DFT results

crystal, symmetry, system, functional, remark, result
Ag5PS4I2, Amm2, "+2% biaxial strain in the (001) plane, other dimensions held", DFT (PBEsol), without LO-TO splitting, top optical phonon 480 cm-1
indium(III) arsenide, -, under biaxial strain of -3% in the (001) plane, DFT (PBEsol), -, "energy relative to the unstrained cell 12.38 meV/atom; mean in-plane stress, positive in tension -2.421 GPa"
rhombohedral antimony, R-3m, under biaxial strain of +1.2% in the (0001) plane, DFT (PBEsol), -, strain normal to the (0001) plane -1.281 %
orthorhombic NbWCAs, Pmma, -, DFT (PBE), -, density of states within about 0.2 eV of the Fermi level 0.540 states/eV per atom
monoclinic InGa3P4, Cm, under biaxial strain of +3.6% in the (100) plane, DFT (PBEsol), -, mean electron mass 0.11 m_e
hexagonal LaYH6O6, P-6, under biaxial strain of +2.4% in the (0001) plane, DFT (PBE), -, mean electron mass 0.52 m_e
Ba2CeTiO6, P4/mmm, on the lattice of Ba2CeZrO6, HSE06 hybrid DFT, -, calculated smallest direct gap 3.465 eV
trigonal CsCu3S2, P-3m1, -, MS2, -, energy of formation -0.49 eV/atom
KLaTi2O6, I-42m, -1.5% biaxial strain in the (001) plane, PET-OMat-S (machine-learned potential), -, volume 11.9 Å³/atom
monoclinic cesium strontium bromide, Cm, -, DFT (PBEsol), -, density 3.688 g/cm³; mean distance to the nearest neighbour 3.121 Å; lattice constant a 8.372 Å; lattice constant b 8.347 Å; lattice constant c 5.932 Å; β of the conventional cell 90.84 °
monoclinic In3Ga2N5, Cm, [010] axis strained uniaxially by -0.75%, PET-OMat-S (machine-learned potential), -, volume 14.2 Å³/atom
hexagonal Sc2GaAlO6, P-6m2, P = 16 GPa, DFT-LDA, -, volume 9.7 Å³/atom